Simulation summary

| crystal | symmetry | case | functional | remark | γ_surf [J/m2] |
|---|---|---|---|---|---|
| half-Heusler LiMgN (110) | - | 3.5 Å film | r²SCAN+rVV10 | doubtful: it includes the strain energy of another functional's geometry | 1.36 |
| GaAl3BAs5 (11-20) | No. 160 | 5.8 Å film | PET-OMAD-S+D3(BJ) (machine-learned potential) | - | 0.90 |
| β-RbCrCl3 (100) | - | 12.0 Å film | r2SCAN meta-GGA | not the ground state | 0.14 |
| IrCo2Pt (11-20) | No. 166 | 13.2 Å film | DFT (PBEsol) | - | 2.67 |
| LaAuSi (11-20) | No. 187 | 6.5 Å film | PET-OMat-S (machine-learned potential) | - | 1.13 |
| SnPo | F-43m | (110) surface, 7.6 Å film | DFT-LDA | - | 0.19 |
| MnGaGe (001) | No. 139 | 11.5 Å film | DFT (PBEsol) | - | 1.33 |
| Hf2PtAu | P21/m | (100) surface, 10.2 Å film | BEEF-vdW | doubtful: it includes the strain energy of another functional's geometry | 1.68 |
| Nb2CuC (11-20) | No. 194 | 7.8 Å film | r2SCAN meta-GGA | - | 2.19 |
| BaCoSi2 (100) | No. 59 | 5.8 Å film | r²SCAN+rVV10 | - | 1.24 |
| β-LiSn (001) | No. 141 | 4.3 Å film | r2SCAN meta-GGA | - | 0.48 |
| Pb2Sn2S3Se | P4mm | (110) surface, 14.7 Å film | SCAN | doubtful: it includes the strain energy of another functional's geometry | 0.20 |
| Ir2Pd3 (10-11) | No. 166 | 9.4 Å film | DFT-LDA | doubtful: it includes the strain energy of another functional's geometry | 2.84 |
| Pb5Se2Te3 (11-20) | No. 166 | 4.5 Å film | DFT (PBEsol) | - | 0.26 |
| Nb10Mo (001) | No. 12 | 6.2 Å film | r2SCAN meta-GGA | - | 2.58 |
| Sc3Rh4Cu (10-10) | No. 166 | 6.4 Å film | HSE12 | doubtful: it includes the strain energy of another functional's geometry | 2.03 |